Calculated properties

compound  space group  functional  mean imaginary part of the interband dielectric function from 800 to 2500 nm
MgPt6Ga8  R-3  r2SCAN meta-GGA  21